First-principles data

PBEsol predicts that the (110) surface plane of IrRh2Ni2Al5 intermetallic [P4/mmm, tetragonal] (8.3 Å film) has a work function of 4.85 eV. HISS gives the (101) surface of Pt4Pd5Ge4 [I4/m] (11.1 Å film) a work function of 5.06 eV. r²SCAN gives a (100)-oriented Hf2Nb2CN2 surface [Imm2, orthorhombic] (4.4 Å film) a work function of 3.15 eV. PBEsol predicts that the (110) surface plane of Mg5AgIn4 intermetallic [P4/mmm, tetragonal] (6.9 Å film) has a work function of 4.00 eV. r²SCAN gives the (100) surface of TaGa2Al [I4/mmm] (3.8 Å film) a work function of 4.25 eV. r²SCAN predicts that a (11-20)-oriented V4N2PAs surface [P-6m2, hexagonal] (4.5 Å film) has a work function of 4.47 eV. HSE06 gives the (110) surface of TiNb [P4/mmm] (12.1 Å film) a work function of 4.76 eV. HSE06 predicts that a (0001) film of TaRh3 (about 11 Å thick, with Cu for the outermost Rh) has a work function of 4.44 eV. LDA gives the (100) surface of LaIrSbO [P4/nmm] (12.6 Å film) a work function of 3.74 eV. PBEsol predicts that the (11-20) surface plane of Au2SnBi intermetallic [P-6m2, hexagonal] (6.7 Å film) has a work function of 4.49 eV. HSE06 gives the (100) surface of YRhAu2 [I-4m2] (12.5 Å film) a work function of 3.77 eV. rev-vdW-DF2 predicts that the (010) surface plane of Ta2Pd intermetallic [Fmmm, orthorhombic] (12.8 Å film) has a work function of 4.52 eV. HSE03 gives the (100) surface plane of CaAuZn3 intermetallic [I4mm, tetragonal] (8.1 Å film) a work function of 3.53 eV. PBEsol predicts that the (11-20) surface plane of hafnium carbide (Hf4C3) [R-3m, rhombohedral] (6.5 Å film) has a work function of 3.28 eV. vdW-DF2 gives the (001) surface of Au6Sn2Bi [C2/c] (3.5 Å film) (remark: doubtful) a work function of 4.69 eV. PBEsol predicts that a (001)-oriented slab of gold bismuth telluride (AuBiTe) (about 10 Å thick (on the ordered crystal's own axes)) has a work function of 4.33 eV.